compound & space group & system & theory & remark & result \\
\hline
dissociative electron capture by gaseous OsI2 to give OsI⁻ and atomic iodine & - & - & r2SCAN-D4//ωB97X-D3(BJ) & not checked against measurements; includes a large, rough spin-orbit shift & 0 K thermochemical limit for the reaction 1.11 eV \\
oxidative attack of HO2⁻ on the Si–Si bond of the SiH2(OH)–SiF3 cluster model of Si in water & - & 3 further explicit waters, etchant at 1 mol/L, multistep oxidation & ωB97M-V/SMD//B3LYP-D4 & this method missed its lab check & electronic energy of the reactant complex relative to the isolated reactants -83.0 kJ/mol; electronic energy of TS1 (Si–O bond formation and 3 H transfers) relative to the separated reactants -64.0 kJ/mol; electronic energy of the intermediate relative to the separated reactants (with the bond whole) -129.6 kJ/mol; electronic energy of the second transition state relative to the separated reactants (Si-O forms, Si-Si breaks, O-O breaks and 3 H transfers) -92.4 kJ/mol; electronic energy of the product complex relative to the isolated reactants -727.3 kJ/mol \\
CaPtSi & Pnma & r2SCAN structure, axes b < a < c & r2SCAN with spin–orbit coupling + Boltzmann transport with a constant relaxation time & the same calculation in r2SCAN missed its lab check on Hall coefficients for a constant mean free path; a component's sign depends on the scattering that is assumed & ordinary RH at 295 K (H ∥ a, low-field limit, negative if electron-like) 3.78 ×10⁻¹⁰ m³/C; low-field ordinary Hall constant at 295 K for a field applied along the b direction (positive if hole-like) -3.73 ×10⁻¹⁰ m³/C; RH (ordinary, B → 0, B ∥ c, T = 295 K, negative if electron-like) 1.72 ×10⁻¹⁰ m³/C; ordinary RH at 295 K (low-field limit, directional average, negative if electron-like) 0.589 ×10⁻¹⁰ m³/C \\
Σ3 (11-1)/(-1-15)[1-10] asymmetric tilt grain boundary in fcc Cu & - & - & r2SCAN & not checked against measurements; a lower structure may exist & work of separation into two free surfaces 2.72 J/m^2 \\
NiAs-type SnAu & - & r2SCAN structure & r2SCAN with spin–orbit coupling & - & (ρ₀λ)_a, constant mean free path 10.8 ×10⁻¹⁶ Ω m²; resistivity–mean free path product for transport along c, constant-λ approximation 13.2 ×10⁻¹⁶ Ω m²; ρ0λ from the directionally averaged conductivity in the constant-mean-free-path approximation 11.5 ×10⁻¹⁶ Ω m² \\
CsCl-type RuSi(110) slab with one Mo-for-Ru substitution 0.2 Å below its Ru/Si-terminated surface & - & - & r2SCAN+rVV10 on rescaled rev-vdW-DF2 geometries & the same calculation in rev-vdW-DF2 missed its lab check on pure metals & energy to replace one ruthenium atom with molybdenum using the elemental solids as reservoirs 1.09 eV; segregation energy E_seg with respect to the same type of site at a depth of 4.2 Å (negative if this site is favoured) -0.19 eV \\
CH2CH2I on Ru(0001) with 5.9 preadsorbed CH3 per nm² & - & 1.02 nm² cell & r2SCAN+rVV10//rev-vdW-DF2 & the same calculation in rev-vdW-DF2 missed its lab check on clean surfaces; an adsorbed state may be short-lived & reaction energy to form it from the gases CH4, HI and H2 1.24 eV \\
InGaZnO4 (amorphous, quench rate = 270 K/ps) & - & Ga atom (bonded to 4 O; 3.22 Å from the defect) at an O vacancy holding one H (charge +1; as H on metal; the missing O was bonded to 1 In, 1 Ga and 1 Zn; nearest metals Ga at 1.8 Å, Zn at 1.9 Å, In at 2.2 Å, Zn at 3.2 Å and Ga at 3.2 Å) & LAK on r2SCAN geometries & such values missed their lab check; a learned potential made the glass & ⁷¹Ga quadrupole coupling C_Q (eQV_zz/h) -12.2 MHz \\
gaseous SnCl3(OAc) & - & name: (acetato)trichlorotin & binary-encounter-Bethe (BEB) theory on Hartree-Fock orbitals with an ωB97M-V threshold & not checked against measurements & maximum total electron-impact ionization cross section 18.2 Å²; electron energy at the ionization cross section maximum 78 eV \\
peroxide O-O dimer (self-trapped holes, defect charge +2) in amorphous In-Zn-O (5:1 In:Zn) & - & on atoms within a few Å of an O site at the top of the valence band, originally bonded to Zn at 1.94 Å, In at 2.08 Å, In at 2.11 Å, Zn at 2.18 Å, Fermi level at the conduction band minimum, against the perfect film & HSE06 (relaxed in HSE06) & a learned potential made the glass; not checked against measurements, and a related check on crystals missed; one site in one model & formation energy in charge state +2 1.96 eV \\
gaseous Mg(NEt2)(OH)⁻ & - & doublet, anion of: (diethylamido)(hydroxo)magnesium & ωB97X-D3(BJ) & - & charge on the Mg atom from Hirshfeld population analysis (HPA) 0.06 e; net Hirshfeld charge on the diethylamide ligand -0.59 e; OH group charge (Hirshfeld) -0.47 e; Hirshfeld ρs(Mg) 0.82; sum of Hirshfeld atomic spin populations over the diethylamido ligand 0.12; Hirshfeld Nα − Nβ for the hydroxo ligand 0.06 \\
cuprostibite (dicopper antimonide) & - & - & LAK & not checked against measurements & total Fermi surface area, summed over both spins 25.9 Å⁻²; average Fermi velocity 10.2 ×10⁵ m/s; DOS at EF 0.262 states/(eV atom) \\
4L MoSe2 in the AbA/CaC/AcA/CbC configuration & - & sites lettered from the bottom, anions in capitals & LDA & not checked against measurements & a (constrained to the monolayer lattice constant aML) 3.244 Å; potential step (top vacuum minus bottom vacuum) 0.0 mV; 2D polarization Pz (+z upward, normal to the layers) 0.000 pC/m \\
cluster of 4 Co atoms on Ti(0001) & - & lowest form found, unreacted with the surface & r2SCAN+rVV10 & this method missed its lab check; the slab's magnetism may be an artefact; its magnetic state differs between methods & island binding energy per atom with respect to well-separated adatoms (> 0 if bound) 0.32 eV; E_(N−1) + E1 − EN (adsorbed clusters and isolated adatom) 0.43 eV; energy released per atom on forming the adsorbed cluster from free gas-phase atoms (positive if exothermic) 4.47 eV; fragmentation energy into adsorbed clusters of 2 and 2 atoms 0.35 eV \\
near-interfacial V_O in an amorphous HfO2/InGa3Zn2O8 bilayer, both layers amorphous & - & 1.4 Å into the amorphous InGa3Zn2O8 from interface 1, total charge +2, reaction: H in the O vacancy + H on a nearby anion → the vacancy + H2 & HSE06 + transition-state theory with a kT/h prefactor & one path at one site in one model; not checked against measurements & log10 of the ZPE-corrected forward rate constant in s⁻¹ at 125 °C 4.9; log10 of the ZPE-corrected forward rate constant in s⁻¹ at 400 °C 8.4; log10 of the ZPE-corrected reverse rate constant in s⁻¹ at 125 °C 5.1; log10 of the ZPE-corrected reverse rate constant in s⁻¹ at 400 °C 8.5 \\
bare Co(0001) surface & - & reaction MoOCl4 → MoOCl3* + Cl*, 0.84 nm² cell, gas at 10 Pa & transition-state theory on rev-vdW-DF2//r2SCAN+rVV10 & this method missed its lab check on sticking probabilities; a lower path may exist; its electronic state is in doubt; the adsorbed molecule has a nearly broken bond; with estimated vibrations & Arrhenius activation energy at 250 °C, relative to the adsorbed state 0.23 eV; log k (base 10, k in s⁻¹) for the surface reaction from the adsorbed state at 250 °C 10.3; log10 of forward reaction events per site per second at 250 °C, disregarding the reverse reaction 4.2 \\